Computed values

crystal & functional & result \\
\hline
Fm-3m titanium nitride (100) deposited on Pm-3m TmAu (110) & r2SCAN+rVV10 & ideal work of separation (W$_{sep}$) 1.75 J/m^2; minimum atom–atom distance between film and substrate 2.35 Å; ΔΦ (TiN relative to TmAu) -0.79 eV \\
Pm-3m RbAu(110) on Pnma LaBO3(011) & r2SCAN+rVV10 with HSE06 band edges & valence-band offset (RbAu minus LaBO$_3$) 3.48 eV; conduction-band offset (RbAu minus LaBO$_3$) -3.07 eV \\